Simulation summary

When the ligand transfer F* + NbCl5 → Cl* + NbFCl4, which hands Cl to a top La atom (originally bonded to 9 F) on LaF3(0001) surface (1.33 nm² supercell) is calculated with HSE06-D3(BJ)//r2SCAN+rVV10 (remark: not checked against measurements), the energy of the deepest minimum found relative to the separated reactants is -2.41 eV and the reaction energy from the deepest bound state found to the separated products is 1.97 eV.

We ran ωB97M-V//r2SCAN+rVV10 on the ligand transfer F* + AlCl3 → Cl* + AlFCl2, which hands Cl to a top Zn atom (originally bonded to 5 F) on ZnF2(110) surface (1.65 nm² supercell) (remark: not checked against measurements) and found that its energy of the deepest minimum found relative to the separated reactants is -3.34 eV and its reaction energy from the deepest bound state found to the separated products is 2.82 eV.